Calculated properties

clean Ru(0001) slab versus a β-Si₃N₄(0001) slab with mixed termination (6.0 OH + 6.0 NH per nm²), initial uptake of tricarbonyl(2,3-dimethylbutadiene)ruthenium with no inhibitor, precursor at 10 Pa
functional: transition-state theory on r2SCAN+rVV10 (no better than guessing on published processes)
remark: this method missed its lab check on sticking probabilities; first steps on ideal surfaces, not a film's selectivity; the limits are for a further step that takes 1 s or no time; the slab has a lower form; this approach missed its lab check on selectivity; uptake on Ru(0001) may be too high
lower limit of log10 of the uptake rate on Ru(0001) over that on hydroxylated Si3N4 (150 °C): 13.5
lower limit of log10 of the uptake rate on Ru(0001) over that on hydroxylated Si3N4 (250 °C): 12.0
lower limit of log10 of the uptake rate on Ru(0001) over that on hydroxylated Si3N4 (350 °C): 11.0
upper limit of log10 of the uptake rate on Ru(0001) over that on hydroxylated Si3N4 (150 °C): 14.8
upper limit of log10 of the uptake rate on Ru(0001) over that on hydroxylated Si3N4 (250 °C): 14.0
upper limit of log10 of the uptake rate on Ru(0001) over that on hydroxylated Si3N4 (350 °C): 12.6